First-principles data

Zr$_3$TiWSi$_3$ (P-6c2, No. 188), neutral Ti$_{\mathrm{W}}$, periodic cell with 32 atoms; DFT-r2SCAN; mean outward relaxation of the nearest neighbours around the defect: 0.003 Å; displacement d$_{max}$ of the most displaced host atom: 0.019 Å
In$_3$AlAs$_2$Sb$_2$ (P1, No. 1), neutral Sb$_{\mathrm{In}}$ (site 2 of 3), periodic cell with 32 atoms; DFT-r2SCAN; mean outward relaxation of the nearest neighbours around the defect: 0.122 Å; displacement d$_{max}$ of the most displaced host atom: 0.192 Å
Sr3Lu4O9 (R3), neutral Lu-on-Sr antisite (site 1 of 3), 32-atom cell; DFT-r2SCAN; mean outward relaxation of the nearest neighbours around the defect: -0.242 Å; displacement d$_{max}$ of the most displaced host atom: 0.432 Å
HgZn3STe3 (P3m1), neutral Zn vacancy (next to 4 Te), 32-atom cell; DFT-r2SCAN; mean outward relaxation of the nearest neighbours around the defect: -0.183 Å; displacement d$_{max}$ of the most displaced host atom: 0.268 Å